Computed values

According to DFT (r2SCAN), Ni9Zr2Y (No. 123) has a real permittivity ε′ at 633 nm of 10 and an imaginary relative permittivity (2nk) at 633 nm of 46.
At the DFT (r2SCAN) level, GaHgTi4N2 (No. 187) shows an average net Bader charge per Ti atom of 1.48 e, an average net Bader charge per Hg atom of -1.03 e, an average net Bader charge per Ga atom of -1.01 e and an average net Bader charge per N atom of -1.93 e.
According to r2SCAN + SOC, Cu3CsO2 (No. 164) has a spin-orbit-induced spin splitting in the valence band of 0.00 meV, an α (VB spin splitting) of 0.00 eV Å, an energy separation of the spin-split conduction bands of 0.00 meV and a spin-splitting coefficient αCB of 0.00 eV Å.
At the DFT (r2SCAN) level, In6ZnMg10 (No. 162) shows a width of the hyperbolic region of 0.00 eV and a mean interband ε″ (800–2500 nm) of 63.